First-principles data

orthorhombic Ag1 Co1 Ta1 (Cmcm, No. 63), -0.8% [010] uniaxial strain | DFT (PBEsol) | atomic volume: 14.9 Å^3/atom
tetragonal MoO2, biaxial ε_∥ = -0.75%, (110) plane | DFT (PBEsol) | density of states N(E) averaged over approximately E_F ± 0.2 eV: 0.646 states/eV per atom | spin polarisation near the Fermi level: 36.28 % | largest atomic spin magnetic moment: 1.157 μB | strain energy per atom: 2.417 meV per atom | mean in-plane stress (negative in compression): -4.238 GPa
rhombohedral Ge1 Lu4 O14 Si3 (R-3m, No. 166) | DFT (PBEsol) | heat of formation: -3.11 eV/atom
uzonite (As4S5) | PBEsol+D3 (remark: doubtful: it includes the strain energy of another functional's geometry) | heat of formation: -0.14 eV/atom
MgHg4S5 (P63mc) | optB88-vdW (remark: doubtful: it includes the strain energy of another functional's geometry) | energy relative to the P3m1 ordering with 20% unlike pairs: 0.281 meV per atom
B2 InLa | rVV10 | atomic volume: 31.2 Å^3/atom
rhombohedral Al1 Ga4 In1 N6 (R3, No. 146) | HSE06 hybrid DFT | atomic volume: 11.8 Å^3/atom
CaIrO3-type Al2O3 (Cmcm, No. 63) | DFT (PBEsol) | heat of formation: -2.88 eV/atom; vs experiment: Al2O3 (phase not stated): formation enthalpy -1676 kJ/mol (298.15 K)
Ca3SeO6 (R-3) | HSE06 hybrid DFT | electron effective mass: 0.60 m0
orthorhombic In1 O7 Pt2 Y1 (Imma, No. 74) | DFT (PBEsol) | v_t (polycrystal): 3.269 km/s | Debye temperature Θ_D from the average sound velocity: 480.2 K
tetragonal Ni1 P2 Si1 (P-4m2, No. 115) | r2SCAN meta-GGA | length of lattice vector a: 3.472 angstrom | lattice parameter c: 5.519 angstrom | theoretical density: 3.712 g/cm³ | nearest-neighbor distance averaged over all atoms: 2.205 angstrom | shortest bond length from Ni to its first coordination sphere: 2.191 angstrom | maximum first-shell bond length around nickel: 2.191 angstrom
tetragonal C1 Se2 (P4_2/mnm, No. 136) | HSE06+D3 | theoretical bandgap: 3.27 eV
triclinic C22H19NOSe (P1, No. 1), under an applied pressure of 2 GPa | DFT-LDA | theoretical bandgap: 1.85 eV
trigonal Br1 La1 Ni1 O6 (P312, No. 149) | CHGNet 0.3.0 (machine-learned potential) (remark: not the ground state) | min. optical phonon freq. at Γ (imag. as negative): 91.56 cm^-1
trigonal Co4 Ni3 Pd3 (P3m1, No. 156) | SevenNet-l3i5 (machine-learned potential) | min. optical phonon freq. at Γ (imag. as negative): 29.48 cm^-1
trigonal Ga2 In2 P1 Sb3 (P3m1, No. 156) | r2SCAN meta-GGA | bulk modulus: 50 GPa